1. ScIn2AlO6 [R3]: SevenNet-l3i5 (machine-learned potential) volume per atom 11.7 Å³ per atom
2. CrNb3S6 [P6322], +1.5% biaxial strain in the (10-10) plane: DFT-PBEsol volume per atom 17.2 Å³ per atom
3. Na [Im-3m]: DFT-PBE elastic stiffness coefficient c44 6.32 GPa, ν_H 0.345; vs observed: C44 = 4.2 GPa (300 K), Poisson's ratio = 0.342 (bcc)
4. rhombohedral BTO [R3m]: HSE03 calculated E_g (direct) 4.282 eV; vs observed: BaTiO3 (tetragonal, P4mm): smallest direct gap = 3.13 eV (single crystal, 298 K, from k^2 extrapolation, optical absorption edge)
5. Cs2PbF6 [Fm-3m]: DFT-PBE ν_H 0.335, longitudinal sound speed in the polycrystalline material 1.957 km/s, polycrystalline shear wave velocity 0.976 km/s, elastic Debye temperature θ_D 113.5 K
6. Ta3VS10 [Pmm2]: DFT-PBE mass density 4.904 g/cm^3, average nearest-neighbor distance 2.318 angstrom, a-axis lattice constant 4.618 angstrom, unit cell dimension b 8.867 angstrom, lattice parameter c 7.562 angstrom, mean radius of the first coordination shell around the sulfur site 2.384 angstrom
7. PbSi5C6 [P3m1], +0.8% biaxial strain in the (10-10) plane: GFN1-xTB (tight binding) E_strained − E_unstrained 1.935 meV per atom, average in-plane stress (tensile positive) 3.163 GPa
8. rock-salt ZrN [Fm-3m], +0.75% biaxial strain in the (001) plane: AM05 min. optical phonon freq. at Γ (imag. as negative) 479.3 cm^-1
9. W3ReS8 [P-6m2]: GFN1-xTB (tight binding) (remark: doubtful: it relaxed to a cell whose proportions differ from the given one's by over 8%) electronic density of states near the Fermi level (within about 0.4 eV) 0.193 states/eV per atom
10. Ag2BiNbO6 [R-3]: PET-OMat-S (machine-learned potential) min. optical phonon freq. at Γ (imag. as negative) 44.91 cm^-1
11. gallium bismuthide [P63/mmc]: DFT-PBE volume per atom 27.0 Å³ per atom
12. Si2N2O [Cmc21]: HSEsol calculated E_g (direct) 6.474 eV